{"formula": "Bi3InS6", "sg": "Cm", "case": "Sb substituting for Bi (site 3 of 3), 1 in 9", "xc": "MS0", "remark": "doubtful: it includes the strain energy of another functional's geometry", "substitution energy [eV]": 0.21}
{"formula": "MnFeAl2", "sg": "Fm-3m", "xc": "MACE-MPA-0 (machine-learned potential)", "Hill shear modulus [GPa]": 52.40, "E_Hill [GPa]": 134.8, "single-crystal elastic constant C11 [GPa]": 129.1, "single-crystal elastic constant C12 [GPa]": 92.74, "single-crystal elastic constant C44 [GPa]": 102.7, "isotropic Poisson ratio (VRH)": 0.286}
{"formula": "NbVCu2Ge4", "sg": "#99", "case": "Mo atom occupying a vanadium lattice site, 1 in 4", "xc": "DFT (PBEsol)", "DOS within ~0.4 eV of E_F [states/eV per atom]": 0.322}
{"formula": "NbWTe4", "sg": "#8", "case": "2D sheet, 1 layer", "xc": "rev-vdW-DF2", "DOS within ~0.2 eV of E_F [states/eV per atom]": 0.713}
{"formula": "Ni3Fe", "sg": "P4/mmm", "case": "(110) surface, 7.0 Å film", "xc": "BEEF-vdW", "total magnetic moment per atom [Bohr magnetons per atom]": 1.17}
{"formula": "CaMg2Al2N4", "sg": "#8", "case": "neutral Al vacancy (site 2 of 2), 27-atom cell", "xc": "DFT (r2SCAN)", "mean radial displacement of the defect's first coordination shell (positive outward) [angstrom]": 0.244, "displacement d_max of the most displaced host atom [angstrom]": 0.305}
{"formula": "PdCuIn4", "sg": "I422", "case": "(100) surface, 6.6 Å film", "xc": "DFT (PBEsol)", "remark": "doubtful", "DOS within ~0.2 eV of E_F [states/eV per atom]": 0.448}
{"formula": "Cu5Pt3Ni6", "sg": "#8", "xc": "DFT (PBEsol)", "mass density [g/cm3]": 12.57, "average nearest-neighbour interatomic distance [angstrom]": 2.469, "cell length a [angstrom]": 24.82, "unit-cell edge length b [angstrom]": 2.618, "c-axis length [angstrom]": 5.133, "β (conventional cell) [degrees]": 95.91}
{"formula": "ZrSi2-type HfGe2", "case": "neutral Hf vacancy, 30-atom cell", "xc": "rev-vdW-DF2", "DOS within ~0.4 eV of E_F [states/eV per atom]": 0.274}
{"formula": "Zr3AuC", "sg": "#63", "case": "(110) surface plane, 12.9 Å film", "xc": "DFT (PBEsol)", "DOS within ~0.2 eV of E_F [states/eV per atom]": 0.695}
{"formula": "SrCaAu2Ga2", "sg": "#164", "case": "(11-20) surface plane, 6.8 Å film", "xc": "rev-vdW-DF2", "DOS within ~0.2 eV of E_F [states/eV per atom]": 0.792}
{"formula": "LaY3Ag2", "sg": "#123", "case": "(110) surface plane, 10.1 Å film", "xc": "vdW-DF3-opt1", "DOS within ~0.2 eV of E_F [states/eV per atom]": 1.171}